{"formula": "amorphous Si3N4 with surface densities of 4.3 NH2 and 4.3 NH per nm²", "case": "reaction N-H* + MoCl5 → N-MoCl4* + HCl at a full inhibitor layer of CF3C2H4SH (bound by CF3C2H4SH + NH2* → C3H4SF3* + NH3; 3.4 per nm²), 1.16 nm² supercell, gas pressure 10 Pa", "xc": "transition-state theory on rev-vdW-DF2//r2SCAN+rVV10", "remark": "not checked against measurements; from a constrained structure, not a true saddle; its edge-sharing tetrahedra may be unusually reactive; one patch of a glass that a learned potential made; the separated products may be too high; the slab has a lower form; with estimated vibrations", "log10 of the net rate per site in s⁻¹, ignoring competing reactions (250 °C)": -10.1, "log10 of the net rate per site in s⁻¹, ignoring competing reactions (400 °C)": -8.3, "log10 of the net rate per site in s⁻¹, ignoring competing reactions (550 °C)": -7.1}
{"formula": "amorphous SiO2 with 4.1 OH per nm²", "case": "reaction O-H* + RuO4 → O-RuO3(OH)* at a full inhibitor layer of 1,2,4-triazole (bound by triazole + OH* → C2H2N3* + H2O; 3.4 per nm²), less one molecule per cell,, 1.45 nm² cell, gas at 10 Pa", "xc": "transition-state theory on r2SCAN+rVV10", "remark": "not checked against measurements; one patch of a glass that a learned potential made; the product can fall back, so it assumes a further step that takes 1 s; the slab has a lower form; with estimated vibrations", "log10 of the net rate per site in s⁻¹, ignoring competing reactions (150 °C)": -21.8, "log10 of the net rate per site in s⁻¹, ignoring competing reactions (250 °C)": -20.0, "log10 of the net rate per site in s⁻¹, ignoring competing reactions (350 °C)": -18.7}